Calculated properties

| Crystal | Symmetry | measured | Theory | Result |
|---|---|---|---|---|
| zinc blende aluminum nitride | - | AlN (P63mc): shear modulus 130 GPa; AlN (wurtzite, P63mc): Young's modulus 300 GPa (ceramic) | optB86b-vdW | VRH shear modulus G 121.6 GPa; Young's modulus (Voigt–Reuss–Hill average) 303.0 GPa; single-crystal elastic constant C11 287.2 GPa; single-crystal elastic constant C12 154.6 GPa; single-crystal elastic constant C44 182.3 GPa |
| orthorhombic MnHfSi | Cmcm | - | MACE-MPA-0 (machine-learned potential) | VRH shear modulus G 86.43 GPa; Young's modulus (Voigt–Reuss–Hill average) 216.0 GPa; maximum zone-centre vibrational frequency of the computational cell 322.1 1/cm; VRH Poisson's ratio 0.249; longitudinal sound speed in the polycrystalline material 5.198 km s⁻¹; transverse acoustic velocity vT in polycrystalline form 3.003 km s⁻¹ |